{"formula": "Sr3In3Ge2NbO14", "sg": "P321", "xc": "HSE06", "density [g/cm³]": 5.183, "mean distance to the nearest neighbour [Å]": 1.957, "lattice constant a [Å]": 8.601, "lattice constant c [Å]": 5.349, "mean distance from the In site to its 4 nearest neighbours [Å]": 2.062}
{"formula": "zirconium niobium chromium nitride Zr2Nb3CrN6", "sg": "P3m1", "case": "magnetic moments reversed on every other (0001) plane", "xc": "PBEsol", "density [g/cm³]": 7.834, "mean distance to the nearest neighbour [Å]": 2.173}
{"formula": "cobalt germanide CoGe4", "sg": "P3121", "xc": "r²SCAN", "density [g/cm³]": 7.181, "mean distance to the nearest neighbour [Å]": 2.442, "lattice constant a [Å]": 6.055, "lattice constant c [Å]": 7.634, "mean distance from the Co site to its 8 nearest neighbours [Å]": 2.456}
{"formula": "Y-Cu compound YCu", "sg": "Cmcm", "xc": "r²SCAN", "density [g/cm³]": 5.878, "mean distance to the nearest neighbour [Å]": 2.756, "lattice constant a [Å]": 3.746, "lattice constant b [Å]": 10.25, "lattice constant c [Å]": 4.487, "mean distance from the Cu site to its 9 nearest neighbours [Å]": 2.893}
{"formula": "In3Ga5As8", "sg": "R3m", "case": "R3m order with 12% unlike pairs", "xc": "r²SCAN", "density [g/cm³]": 5.390, "mean distance to the nearest neighbour [Å]": 2.498, "lattice constant a [Å]": 4.124, "lattice constant c [Å]": 81.12}
{"formula": "Co-Pd-Ni compound CoPd2Ni9", "sg": "I4/mmm", "case": "56% unlike-species pairs, I4/mmm ordering", "xc": "r²SCAN", "density [g/cm³]": 9.693, "mean distance to the nearest neighbour [Å]": 2.489, "lattice constant a [Å]": 5.073, "lattice constant c [Å]": 21.30}
{"formula": "Ta-Nb-W compound TaNb2W5", "sg": "Amm2", "xc": "r²SCAN", "density [g/cm³]": 16.10, "mean distance to the nearest neighbour [Å]": 2.775, "lattice constant a [Å]": 6.426, "lattice constant b [Å]": 6.419, "lattice constant c [Å]": 12.86}
{"formula": "scandium rhodium cobalt silicide ScRhCoSi2", "sg": "F222", "xc": "r²SCAN", "density [g/cm³]": 6.047, "mean distance to the nearest neighbour [Å]": 2.398, "lattice constant a [Å]": 5.461, "lattice constant b [Å]": 9.662, "lattice constant c [Å]": 16.43}
{"formula": "tetragonal MoB", "experiment": "density = 8.65 g/cm³ (α), a = 3.11, c = 16.95 Å (tetragonal)", "xc": "r²SCAN", "density [g/cm³]": 8.614, "mean distance to the nearest neighbour [Å]": 2.090, "lattice constant a [Å]": 3.116, "lattice constant c [Å]": 16.96, "mean distance from the Mo site to its 7 nearest neighbours [Å]": 2.346}
{"formula": "barium niobium arsenide BaNbAs2", "sg": "P63/mmc", "xc": "r²SCAN", "density [g/cm³]": 6.447, "mean distance to the nearest neighbour [Å]": 2.808, "lattice constant a [Å]": 3.899, "lattice constant c [Å]": 14.87, "mean distance from the Nb site to its 6 nearest neighbours [Å]": 2.680}
{"formula": "W-Pd-Rh compound WPd3Rh5", "sg": "Imm2", "xc": "r²SCAN", "density [g/cm³]": 13.20, "mean distance to the nearest neighbour [Å]": 2.668, "lattice constant a [Å]": 3.832, "lattice constant b [Å]": 8.188, "lattice constant c [Å]": 8.161, "mean distance from the W site to its 12 nearest neighbours [Å]": 2.692}
{"formula": "La-Pd-Li compound La4Pd3Li", "sg": "Pmm2", "xc": "r²SCAN", "density [g/cm³]": 6.926, "mean distance to the nearest neighbour [Å]": 2.973, "lattice constant a [Å]": 4.012, "lattice constant b [Å]": 4.793, "lattice constant c [Å]": 11.00, "mean distance from the Pd site to its 9 nearest neighbours [Å]": 3.106}
{"formula": "barium scandium bismuth oxide Ba2ScBiO6", "sg": "R-3", "xc": "HSE06", "density [g/cm³]": 7.093, "mean distance to the nearest neighbour [Å]": 2.248, "lattice constant a [Å]": 5.914, "lattice constant c [Å]": 14.48, "mean distance from the Ba site to its 6 nearest neighbours [Å]": 2.929}
{"formula": "Mg-Sn-Bi compound MgSn2Bi2", "sg": "R-3m", "xc": "r²SCAN", "density [g/cm³]": 7.494, "mean distance to the nearest neighbour [Å]": 3.061, "lattice constant a [Å]": 4.420, "lattice constant c [Å]": 26.70, "mean distance from the Bi site to its 6 nearest neighbours [Å]": 3.081}
{"formula": "In-Ca-Bi compound In4CaBi2", "sg": "C2/m", "xc": "PBEsol", "density [g/cm³]": 7.761, "mean distance to the nearest neighbour [Å]": 3.166, "lattice constant a [Å]": 8.828, "lattice constant b [Å]": 5.882, "lattice constant c [Å]": 8.616, "β of the conventional cell [°]": 118.7}
{"formula": "nickel cobalt silicide Ni2CoSi", "sg": "F-43m", "xc": "r²SCAN", "density [g/cm³]": 8.187, "mean distance to the nearest neighbour [Å]": 2.379, "lattice constant a [Å]": 5.494, "mean distance from the Ni site to its 8 nearest neighbours [Å]": 2.379}
{"formula": "HfWZr2C4", "sg": "R-3m", "xc": "r²SCAN", "density [g/cm³]": 10.15, "mean distance to the nearest neighbour [Å]": 2.279, "lattice constant a [Å]": 3.249, "lattice constant c [Å]": 31.82, "mean distance from the Hf site to its 6 nearest neighbours [Å]": 2.306}
{"formula": "Ba2ZnSbBi", "sg": "Cmc21", "xc": "PBEsol", "density [g/cm³]": 6.196, "mean distance to the nearest neighbour [Å]": 3.054, "lattice constant a [Å]": 4.773, "lattice constant b [Å]": 17.78, "lattice constant c [Å]": 8.471, "mean distance from the Sb site to its 2 nearest neighbours [Å]": 2.773}
{"formula": "vanadium iridium gallium telluride V3IrGaTe8", "sg": "R3m", "xc": "PBEsol", "density [g/cm³]": 7.734, "mean distance to the nearest neighbour [Å]": 2.583, "lattice constant a [Å]": 7.584, "lattice constant c [Å]": 18.57, "mean distance from the Ir site to its 6 nearest neighbours [Å]": 2.718}
{"formula": "Ru3Ir2Co7", "sg": "P3m1", "xc": "r²SCAN", "density [g/cm³]": 12.34, "mean distance to the nearest neighbour [Å]": 2.524, "lattice constant a [Å]": 2.633, "lattice constant c [Å]": 24.66, "mean distance from the Ir site to its 12 nearest neighbours [Å]": 2.620}
{"formula": "vanadium palladium gold sulfide V2PdAuS4", "sg": "P312", "xc": "r²SCAN", "density [g/cm³]": 6.775, "mean distance to the nearest neighbour [Å]": 2.317, "lattice constant a [Å]": 5.486, "lattice constant c [Å]": 15.05}
{"formula": "MgCd2HgS4", "sg": "P3m1", "xc": "HSE06", "density [g/cm³]": 4.809, "mean distance to the nearest neighbour [Å]": 2.515, "lattice constant a [Å]": 4.142, "lattice constant c [Å]": 13.43, "mean distance from the S site to its 4 nearest neighbours [Å]": 2.531}
{"formula": "Ti2TaIr", "sg": "P42/mmc", "xc": "r²SCAN", "density [g/cm³]": 12.08, "mean distance to the nearest neighbour [Å]": 2.594, "lattice constant a [Å]": 5.024, "lattice constant c [Å]": 5.108, "shortest distance from Ir to another atom [Å]": 2.810}
{"formula": "La-Ti-Zr compound LaTiZr6", "sg": "P-6m2", "xc": "r²SCAN", "density [g/cm³]": 6.368, "mean distance to the nearest neighbour [Å]": 3.171, "lattice constant a [Å]": 6.527, "lattice constant c [Å]": 5.189, "mean distance from the La site to its 12 nearest neighbours [Å]": 3.260}